First-principles data

Crystal & Space group & System & Functional & Remark & Surface energy [J/m2] \\
\hline
rhombohedral In$_3$Ga$_2$PAs$_4$(11$\bar{2}$0) slab & R3m, #160 & 4.2 Å thin film & PET-OMat-S (machine-learned potential) & - & 0.39 \\
hexagonal TaInSe$_2$(11$\bar{2}$0) slab & P$\bar{6}$m2, #187 & 8.5 Å thin film & SevenNet-l3i5 (machine-learned potential) & - & 0.71 \\
m-Li$_2$ZrO$_3$(0 1 0) slab & - & 9.1 Å thin film & DFT-PBEsol & doubtful: it includes the strain energy of another functional's geometry & 2.56 \\
orthorhombic TiNiGe$_2$(1 0 0) slab & Pmn2$_1$, #31 & 7.7 Å thin film & DFT-PBEsol & - & 1.31 \\